First-principles data

Ca₄RuO₆ (R3̄c); r2SCAN; bulk modulus: 119 GPa
CsErO₂ (P6₃/mmc); r2SCAN; bulk modulus: 91 GPa
Ca3Lu4O9 (R3); r2SCAN; bulk modulus: 134 GPa
NiPd₂Te₂ (Ibam); r²SCAN+rVV10; bulk modulus: 107 GPa
gamma-CaSO₄ (P6₂22); r²SCAN+rVV10; bulk modulus: 69 GPa; vs observed: CaSO4 (anhydrite): bulk modulus = 54.9 GPa (298 K, adiabatic, isotropic average)
Pr₂Sn₂O₇ (Fd3̄m); r2SCAN; bulk modulus: 178 GPa
TaMo₄ (I4/m); r2SCAN; bulk modulus: 261 GPa
SmAgIn₂ (P4/mmm); r2SCAN; bulk modulus: 66 GPa
BaCd (Cmcm); r²SCAN+rVV10; bulk modulus: 20 GPa
La3SiN (Pnma); PBEsol; bulk modulus: 76 GPa
Ca2Nb2O7 (P-1); r2SCAN; bulk modulus: 85 GPa
La3CuGeSe7 (P63); r²SCAN+rVV10; bulk modulus: 58 GPa
ScHfN (P3m1); PBEsol; bulk modulus: 133 GPa
K₂TlGdI₆ (C2); r²SCAN+rVV10; bulk modulus: 9 GPa
Mn3Fe4V6O24 (P-1); r²SCAN+U; bulk modulus: 100 GPa
Sm₂NiPtO₆ (P2₁/c); r²SCAN+U; bulk modulus: 188 GPa